Computed values

* one H2S molecule on free-standing monolayer h-BN with a 16-atom hole (four rings, fused as in pyrene) whose 10 rim atoms each carry one H, the relaxed defect's two sides differ, and one is called the upper, in its physisorption well on the upper side: HSE06-D3(BJ) on r2SCAN+rVV10 geometries calculated E$_{LUMO}$ − E$_{HOMO}$ at Γ (122 sheet atoms per periodic cell) 5.70 eV